At the DFT-LDA level, B7P2As3Sb2 (R3m) shows an electron effective mass of 0.32 m₀.
At the GGA-PBEsol level, LiSbTe2 (R-3m) shows a frequency of the lowest Γ-point optical mode (negative values denote imaginary frequencies) of 65.36 1/cm.